PET-OMat-S (machine-learned potential) run on TaVMoRu intermetallic (space group #216) finished: polycrystalline longitudinal sound velocity = 5.598 km s⁻¹, polycrystalline transverse sound velocity = 2.965 km s⁻¹, θD from elastic constants = 398.0 K
PET-OMAD-S (machine-learned potential) run on Be4IrAl intermetallic (space group #216) finished: polycrystalline longitudinal sound velocity = 6.930 km s⁻¹, polycrystalline transverse sound velocity = 4.402 km s⁻¹, θD from elastic constants = 682.0 K